{"formula": "V2B", "sg": "I4/mcm", "xc": "r²SCAN", "modulus of elasticity in shear [GPa]": 208, "Young's modulus (Y) [GPa]": 490}
{"formula": "Ca₂PbTiO₆", "sg": "P2₁/c", "xc": "r²SCAN", "enthalpy of formation [eV per atom]": -2.67}
{"formula": "Zr₃Ti₃BeGe₂", "sg": "P6̄2m", "case": "partner: sapphire(0001)", "xc": "r²SCAN", "W_adh with a sapphire (0001) substrate from r²SCAN [J/m2]": 1.67}
{"formula": "P-3m1 PdTe2(0001) on Fm-3m Li2Te(111)", "xc": "r2SCAN+rVV10", "shortest interfacial contact distance [Å]": 2.84, "interfacial dipole shift [eV]": 0.764}
{"formula": "orthorhombic Mg₂SiO₄ (010) on an orthorhombic SrCaSn (100) substrate", "xc": "r2SCAN+rVV10", "separation work [J/m2]": 1.56, "shortest interfacial contact distance [Å]": 2.20, "interfacial dipole shift [eV]": 0.0231}
{"formula": "BeGa2GeN4", "sg": "Pmn21", "case": "partner: Ag(111), face: (0 1 0)", "xc": "r2SCAN+rVV10", "DFT (r2SCAN+rVV10) work of adhesion to the silver (111) surface [J/m2]": 1.77}
{"formula": "cubic SrF₂ (110)/tetragonal ZnGa₂Te₄ (001) interface, fit 2", "xc": "r2SCAN+rVV10 with HSE06 band edges", "VBM of the film relative to the substrate [eV]": -5.71, "CBM of the film relative to the substrate [eV]": 1.82}
{"formula": "cubic TaC (100) on a cubic TiRu (110) substrate, fit 2", "xc": "r2SCAN+rVV10", "separation work [J/m2]": 3.51, "shortest interfacial contact distance [Å]": 2.24, "ΔΦ (film relative to the substrate) [eV]": -1.04}